First-principles data

Zr₄TaS₁₀ [C2/m], isolated sheet, 1 layer | HSE06+D3(BJ) (remark: doubtful: it includes the strain energy of another functional's geometry) | enthalpy of formation -1.6 eV atom⁻¹
tricalcium tellurate (Ca₃TeO₆) [P2₁/c], O-site As (site 2 of 3), 1 in 24 | HSE06 hybrid DFT | unit cell dimension a 5.661 angstrom | lattice parameter b 5.962 angstrom | cell parameter along the c axis 9.837 angstrom | average distance from the dopant site to its nearest neighbor 2.435 angstrom | lattice volume change on a per-atom basis 5.297 %
MnPd₄Pt [C2/m] | r2SCAN meta-GGA (remark: not the ground state) | enthalpy of formation -0.3 eV atom⁻¹
MgCdS₂ [P4̄m2] | HSE06 hybrid DFT | K0 59 GPa
CoNi3Cu2 [P3m1] | PET-OMat-S (machine-learned potential) (remark: without LO-TO splitting) | maximum zone-center phonon frequency (no LO-TO splitting) 289 cm-1
TiNb₃C₂N₂ [I4/mmm], neutral Nb vacancy defect (next to 4 C and 2 N), 32-atom cell | HSE06 hybrid DFT | DOS near EF (about ±0.4 eV) 0.271 states/eV per atom
Mg₃RhAl₃Si₂ [P6̄2m], (101̄0) facet, 5.8 Å film | HSE06 hybrid DFT (remark: doubtful) | WF 4.4 eV
Co4Al3Ga5 [P-43m] | LDA (VWN) | DOS near EF (about ±0.4 eV) 0.608 states/eV per atom
Cs4Se2TeS3 [P1] | MACE-MPA-0 (machine-learned potential) | K0 12 GPa
Zn₆SeTe₅ [Pm] | r2SCAN meta-GGA | unit cell dimension a 7.394 angstrom | lattice parameter b 4.277 angstrom | cell parameter along the c axis 10.45 angstrom
NaFeO₆I [P312], (112̄0) facet, 5.0 Å film | r2SCAN+rVV10 | largest local magnetic moment (spin contribution) 2.819 μ_B
HfRhP [P31m], neutral Rh-on-Hf antisite, 27-atom cell | r2SCAN meta-GGA | DOS near EF (about ±0.4 eV) 0.486 states/eV per atom